TaVN<sub>2</sub> (space group Pmm2, #25) by LDA+SOC -> electronic DOS in a window of about ±0.2 eV centered on the Fermi energy 0.109 states/eV per atom
Ru<sub>3</sub>Zn (space group P-6m2, #187) by HISS -> electronic DOS in a window of about ±0.2 eV centered on the Fermi energy 0.379 states/eV per atom, mean carrier speed at the Fermi energy 7.343 10⁵ m/s